DFT-r2SCAN run on LaY3Al4 (P4/mmm) finished: Y–Al nearest-neighbor distance = 3.11 angstrom, La–Al nearest-neighbor distance = 3.22 angstrom
r2SCAN+U run on Na3Cr(PO4)2 (C2/m) finished: P–O nearest-neighbor distance = 1.51 angstrom, Cr–O nearest-neighbor distance = 1.97 angstrom, Na–O nearest-neighbor distance = 2.25 angstrom
DFT-r2SCAN run on Hf3Ni4Bi4 (I-42m) finished: Hf–Ni nearest-neighbor distance = 2.59 angstrom, Ni–Bi nearest-neighbor distance = 2.63 angstrom
DFT-r2SCAN run on CaPtAl3 (Pnma) finished: Pt–Al nearest-neighbor distance = 2.44 angstrom, Ca–Pt nearest-neighbor distance = 3.13 angstrom
r2SCAN+rVV10 run on Rb3NbPo2Se2 (Fmm2) finished: Nb–Se nearest-neighbor distance = 2.38 angstrom, Nb–Po nearest-neighbor distance = 2.74 angstrom, Rb–Se nearest-neighbor distance = 3.39 angstrom
r2SCAN+U run on CaCu3Mn2Ru2O12 (C2/m) finished: Cu–O nearest-neighbor distance = 1.89 angstrom, Ru–O nearest-neighbor distance = 1.94 angstrom, Mn–O nearest-neighbor distance = 1.96 angstrom, Ca–O nearest-neighbor distance = 2.54 angstrom
DFT-r2SCAN run on CaPt2GeSi (P4/nmm) finished: Pt–Si nearest-neighbor distance = 2.43 angstrom, Pt–Ge nearest-neighbor distance = 2.49 angstrom, Ca–Ge nearest-neighbor distance = 3.22 angstrom
DFT-r2SCAN run on RbPb2Ta3O10 (P4/mmm) finished: Ta–O nearest-neighbor distance = 1.77 angstrom, Pb–O nearest-neighbor distance = 2.64 angstrom, Rb–O nearest-neighbor distance = 3.17 angstrom
r2SCAN+rVV10 run on VSe2Br2 (P-1) finished: first-neighbor distance r(Se–Se) = 2.25 angstrom, V–Se nearest-neighbor distance = 2.57 angstrom, V–Br nearest-neighbor distance = 2.61 angstrom
DFT-r2SCAN run on Ni2CoAl (F-43m) finished: Ni–Al nearest-neighbor distance = 2.45 angstrom, Ni–Co nearest-neighbor distance = 2.45 angstrom, first-neighbor distance r(Ni–Ni) = 2.45 angstrom
DFT-r2SCAN run on Y2Ir4Ga3Ge (P-4m2) finished: Ir–Ga nearest-neighbor distance = 2.43 angstrom, Ir–Ge nearest-neighbor distance = 2.47 angstrom, Y–Ir nearest-neighbor distance = 3.16 angstrom
DFT-r2SCAN run on Na2Ag2ThS4 (C2/m) finished: Ag–S nearest-neighbor distance = 2.52 angstrom, Th–S nearest-neighbor distance = 2.81 angstrom, Na–S nearest-neighbor distance = 2.85 angstrom
DFT-r2SCAN run on MoCuAl2 (Cmmm) finished: Cu–Al nearest-neighbor distance = 2.68 angstrom, Mo–Al nearest-neighbor distance = 2.68 angstrom
DFT-r2SCAN run on Ba5Sr4Mg2 (Pbam) finished: Sr–Mg nearest-neighbor distance = 3.75 angstrom, Ba–Mg nearest-neighbor distance = 3.81 angstrom, Ba–Sr nearest-neighbor distance = 4.32 angstrom
DFT-r2SCAN run on LiNiPt2 (Cmmm) finished: Li–Pt nearest-neighbor distance = 2.60 angstrom, Ni–Pt nearest-neighbor distance = 2.60 angstrom
DFT-r2SCAN run on Mg2In3Ga (Pmm2) finished: In–Ga nearest-neighbor distance = 2.84 angstrom, Mg–Ga nearest-neighbor distance = 2.92 angstrom, first-neighbor distance r(In–In) = 3.02 angstrom, first-neighbor distance r(Mg–Mg) = 3.11 angstrom
DFT-r2SCAN run on HfNi9Sn2 (P4/mmm) finished: Hf–Ni nearest-neighbor distance = 2.60 angstrom, first-neighbor distance r(Ni–Ni) = 2.60 angstrom, Ni–Sn nearest-neighbor distance = 2.61 angstrom
DFT-r2SCAN run on FeNi2CuN (P4/mmm) finished: Ni–N nearest-neighbor distance = 1.86 angstrom, Fe–N nearest-neighbor distance = 1.88 angstrom, Fe–Cu nearest-neighbor distance = 2.63 angstrom
DFT-r2SCAN run on Lu3As2Se (P-3m1) finished: Lu–As nearest-neighbor distance = 2.76 angstrom, Lu–Se nearest-neighbor distance = 2.90 angstrom
DFT-r2SCAN run on Fe9Rh7 (Pm-3m) finished: first-neighbor distance r(Fe–Fe) = 2.55 angstrom, Fe–Rh nearest-neighbor distance = 2.57 angstrom
r2SCAN+rVV10 run on C3H16N2O8P2 (C2/c) finished: H–O nearest-neighbor distance = 1.01 angstrom, H–N nearest-neighbor distance = 1.03 angstrom, C–H nearest-neighbor distance = 1.09 angstrom, P–O nearest-neighbor distance = 1.50 angstrom
r2SCAN+rVV10 run on Ni(ClO4)2 (nickel(II) perchlorate) (R-3) finished: Cl–O nearest-neighbor distance = 1.41 angstrom, Ni–O nearest-neighbor distance = 2.04 angstrom
DFT-r2SCAN run on CaNiGe3 (Cmmm) finished: Ni–Ge nearest-neighbor distance = 2.33 angstrom, Ca–Ge nearest-neighbor distance = 3.09 angstrom
DFT-r2SCAN run on ScMg6Ag (P4/mmm) finished: Mg–Ag nearest-neighbor distance = 2.94 angstrom, first-neighbor distance r(Mg–Mg) = 2.94 angstrom, Sc–Mg nearest-neighbor distance = 3.14 angstrom
DFT-r2SCAN run on Nb12P7 (P-6) finished: Nb–P nearest-neighbor distance = 2.50 angstrom
DFT-r2SCAN run on Ce2NpTaN6 (P21/c) finished: Ta–N nearest-neighbor distance = 2.08 angstrom, Np–N nearest-neighbor distance = 2.12 angstrom, Ce–N nearest-neighbor distance = 2.35 angstrom
DFT-r2SCAN run on Hf6Fe5Rh (Immm) finished: Hf–Fe nearest-neighbor distance = 2.70 angstrom, Hf–Rh nearest-neighbor distance = 2.76 angstrom
DFT-r2SCAN run on GdMnON (P4/nmm) finished: Mn–N nearest-neighbor distance = 1.98 angstrom, Gd–O nearest-neighbor distance = 2.26 angstrom
DFT-r2SCAN run on Ta4Nb3Pt (P4/mmm) finished: Ta–Nb nearest-neighbor distance = 2.83 angstrom, Ta–Pt nearest-neighbor distance = 2.84 angstrom
r2SCAN+U run on NaFe(SeO3)2 (Pnma) finished: Se–O nearest-neighbor distance = 1.69 angstrom, Fe–O nearest-neighbor distance = 1.97 angstrom, Na–O nearest-neighbor distance = 2.46 angstrom
r2SCAN+U+rVV10 run on FrFeBr4 (P21/c) finished: Fe–Br nearest-neighbor distance = 2.34 angstrom, Fr–Br nearest-neighbor distance = 3.73 angstrom
DFT-r2SCAN run on TiMnCoGa (F-43m) finished: Mn–Ga nearest-neighbor distance = 2.60 angstrom, Ti–Co nearest-neighbor distance = 2.60 angstrom, Ti–Mn nearest-neighbor distance = 2.60 angstrom